Calculated properties

Formula & Symmetry & System & Method & Remark & Result \\
\hline
tetragonal Al$_{5}$Ru$_{6}$Ti & I4/mmm, No. 139 & neutral point defect V$_{\mathrm{Ru}}$ (next to 6 Al and 2 Ti), 24-atom cell & vdW-DF-cx & doubtful & density of states within about 0.4 eV of the Fermi level 0.647 states/eV per atom \\
orthorhombic Al$_{4}$AuRu$_{3}$ & Pmmm, No. 47 & point defect Co$_{\mathrm{Ru}}$ (14-fold site), 1 in 12 & HSE06 & - & density of states within about 0.4 eV of the Fermi level 0.141 states/eV per atom \\
monoclinic Mo$_{8}$Ta$_{3}$ & C2/m, No. 12 & point defect Nb$_{\mathrm{Ta}}$ (site 2 of 2), 1 in 9 & r²SCAN & - & density of states within about 0.4 eV of the Fermi level 0.470 states/eV per atom \\
tetragonal Ni$_{6}$Co$_{2}$Y$_{4}$SiGe$_{7}$ & I$\bar{4}$2m, No. 121 & - & PBEsol & - & density of states within about 0.4 eV of the Fermi level 0.546 states/eV per atom; spin polarisation near the Fermi level 0.93 %; largest spin moment on one atom 0.596 μB; energy of mixing from Y2CoNi3Ge4 and Y2CoNi3Si4 in the P-4m2 structure 0.637 meV/atom \\
L12 Ru$_{3}$Nb & - & point defect Co$_{\mathrm{Ru}}$, 4.17% Co & r²SCAN & - & density of states within about 0.4 eV of the Fermi level 1.054 states/eV per atom \\
RuCo3CuAl3 & P4mm & - & HSE06 & - & density of states within about 0.4 eV of the Fermi level 0.298 states/eV per atom; spin polarisation near the Fermi level -15.10 %; largest spin moment on one atom 2.173 μB \\
cubic Lu$_{2}$Y$_{6}$O & Fm$\bar{3}$m, No. 225 & - & r²SCAN & - & density of states within about 0.4 eV of the Fermi level 1.249 states/eV per atom \\
monoclinic Cu$_{3}$Ag$_{2}$Co$_{3}$ & Cm, No. 8 & - & HISS & - & density of states within about 0.4 eV of the Fermi level 0.226 states/eV per atom; spin polarisation near the Fermi level -12.81 %; largest spin moment on one atom 2.001 μB \\
orthorhombic Al$_{3}$Pt$_{4}$Sr$_{2}$Si & C222, No. 21 & point defect Ni$_{\mathrm{Al}}$ (4-fold site), 1 in 9 & HSE06 & - & density of states within about 0.4 eV of the Fermi level 0.350 states/eV per atom \\
hexagonal molybdenum mononitride & P6$_{3}$/mmc, No. 194 & point defect Zn$_{\mathrm{Mo}}$ (site 1 of 2), 25% Zn & MS-PBEl & - & density of states within about 0.4 eV of the Fermi level 0.262 states/eV per atom \\
TiW2Mn & F-43m & Mo substituting for Mn, 1 in 8 & BEEF-vdW & - & density of states within about 0.4 eV of the Fermi level 0.703 states/eV per atom \\
Cu3AsSSe3 & Cm & Bi substituting for As, 1 in 4 & r²SCAN & - & density of states within about 0.4 eV of the Fermi level 0.402 states/eV per atom \\